DFT results

- monoclinic CdIn₂S₂Se₂ (C2, No. 5), point defect Te_{S}, 1 in 10: r²SCAN substitution energy E_sub 0.61 eV
- rhombohedral VMo₆ (R3̄m, No. 166), (101̄1)-oriented surface, 3.7 Å film: HSE (remark: doubtful: it includes the strain energy of another functional's geometry) surface energy σ 3.30 J m-2